Calculated properties

At the PBEsol ΔSCF on r2SCAN+rVV10 geometries level, a surface Ga atom (bonded to 3 As, and to S of the adsorbate; 0.6 Å below the adsorbate-free surface's top heavy atom) beside intact adsorbed H2S on In<sub>0.5</sub>Ga<sub>0.5</sub>As(110) (clean surface) (at a coverage of 0.69/nm²) (remark: its lab check passed, but had no case like this; the alloy is an ordered stand-in; its calibration, in a metal, may not carry over) shows a core-level Ga 2p3/2 binding energy (from the vacuum level of the adsorbate-free surface, calibrated to one measured line) of 1121.71 eV. At the HSE06 ΔSCF on r2SCAN+rVV10 geometries level, a surface Ga atom (bonded to 3 N, and to N of the adsorbate; 0.1 Å below the adsorbate-free surface's top heavy atom; one of 2 alike) beside reacted SiH(NMe2)3 (split into C4H13N2Si (on Ga and N) and C2H6N (on Ga)) on GaN(10-10) (clean surface) (at a coverage of 1.01/nm²) (remark: its lab check passed, but had no case like this; its calibration, in a metal, may not carry over; other products may be lower) shows a core-level Ga 2p3/2 binding energy (from the vacuum level of the adsorbate-free surface, calibrated to one measured line) of 1121.70 eV. At the HSE06 ΔSCF on r2SCAN+rVV10 geometries level, a surface Ga atom (bonded to 5 O; 1.7 Å below the adsorbate-free surface's top heavy atom) beside reacted HCl (split into Cl (on Ga) and H (on O)) on bare β-Ga<sub>2</sub>O<sub>3</sub> (010) surface (at a coverage of 0.73/nm²) (remark: its lab check passed, but had no case like this; the surface is metastable, as it has a lower form; its calibration, in a metal, may not carry over; other products may be lower) shows a core-level Ga 2p3/2 binding energy (from the vacuum level of the adsorbate-free surface, calibrated to one measured line) of 1123.30 eV. At the PBEsol ΔSCF on r2SCAN+rVV10 geometries level, a surface Ga atom (bonded to 3 As, and to N of the adsorbate; 0.3 Å below the adsorbate-free surface's top heavy atom; one of 2 alike) beside intact adsorbed Hf(NMe2)4 on GaAs(110) (clean surface) (at a coverage of 0.74/nm²) (remark: its lab check passed, but had no case like this; its calibration, in a metal, may not carry over) shows a core-level Ga 2p3/2 binding energy (from the vacuum level of the adsorbate-free surface, calibrated to one measured line) of 1121.65 eV. At the HSE06 ΔSCF on r2SCAN+rVV10 geometries level, a Ga atom (in C2H6Ga; bonded to 2 C, and to 2 O of the surface) of the adsorbed product of the step O-H* + GaMe3 → O-GaMe2* + CH4 on (-111)-oriented monoclinic ZrO<sub>2</sub> with a hydroxylated surface holding 2.3 terminal OH, 2.3 bridged OH and 2.3 H<sub>2</sub>O per square nanometre (at a coverage of 0.75/nm²) (remark: its lab check passed, but had no case like this; its calibration, in a metal, may not carry over; the product may have lower forms) shows a core-level Ga 2p3/2 binding energy (from the vacuum level of the adsorbate-free surface, calibrated to one measured line) of 1121.76 eV. At the HSE06 ΔSCF on r2SCAN+rVV10 geometries level, a surface Ga atom (bonded to 4 O, and to O of the adsorbate; 1.1 Å below the adsorbate-free surface's top heavy atom) beside the adsorbed product of the step O-TiCl3* + H2O → O-TiCl2(OH)* + HCl (earlier: TiCl4 binds at O-H and loses Cl as HCl) on a-InGaZnO<sub>4</sub> (6.9 OH/nm²) (at a coverage of 0.86/nm²) (remark: its lab check passed, but had no case like this; one small patch, and a learned potential made the glass; the surface is metastable, as it has a lower form; its calibration, in a metal, may not carry over; the product may have lower forms) shows a core-level Ga 2p3/2 binding energy (from the vacuum level of the adsorbate-free surface, calibrated to one measured line) of 1122.28 eV. At the PBEsol ΔSCF on r2SCAN+rVV10 geometries level, a Ga atom (bonded to 2 C and Cl, and to O of the surface) of intact adsorbed GaMe2Cl on α-cristobalite SiO2(101) with 4.9 single silanols per nm² (coverage 0.61 per nm²) (remark: its lab check passed, but had no case like this; its calibration, in a metal, may not carry over) shows a core-level Ga 2p3/2 binding energy (from the vacuum level of the adsorbate-free surface, calibrated to one measured line) of 1122.98 eV. At the r2SCAN ΔSCF on r2SCAN+rVV10 geometries level, a Ga atom (in Cl5Ga2; bonded to 3 Cl, and to O of the surface) of the adsorbed product of the step O-H* + Ga2Cl6 → O-Ga2Cl5* + HCl on hydroxyl-covered (0001) face of alpha-Al<sub>2</sub>O<sub>3</sub> bearing 15.3 bridged OH groups per square nanometre (at a coverage of 0.73/nm²) (remark: its lab check passed, but had no case like this; its calibration, in a metal, may not carry over; the product may have lower forms) shows a core-level Ga 2p3/2 binding energy (from the vacuum level of the adsorbate-free surface, calibrated to one measured line) of 1122.22 eV. At the RPBE ΔSCF on r2SCAN+rVV10 geometries level, a Ga atom (in C2H6Ga; bonded to 2 C, and to 3 Pt of the surface) of the adsorbed product of the step GaMe3 → GaMe2* + Me* on bare Pt(111) (coverage 0.94 per nm²) (remark: its lab check passed, but had no case like this; the program warned about the relaxation's electronic state; its calibration, in a metal, may not carry over; the product may have lower forms) shows a core-level Ga 2p3/2 binding energy (from the Fermi level, calibrated to one measured line) of 1115.86 eV.